Computed values

formula; space group; system; method; remark; result
HfZr3N4; Cmmm; -; PET-OMat-S (machine-learned potential); -; lowest zone-centre optic mode frequency (negative when imaginary) 122.8 1/cm
ErTaC2; R-3m; -; SevenNet-0 (machine-learned potential); -; mean atomic volume 13 Å³/atom
N2TaW; Pmm2; -0.5% biaxial strain in the (010) plane; MACE-MPA-0 (machine-learned potential); -; "elastic strain energy 1.157 meV per atom; mean in-plane normal stress in the tension-positive convention -3.632 GPa"
ordered Sn0.5Ge0.4Si0.1; R3m; -; r2SCAN+rVV10; doubtful: it includes the strain energy of another functional's geometry; ΔEf 0.1 eV atom⁻¹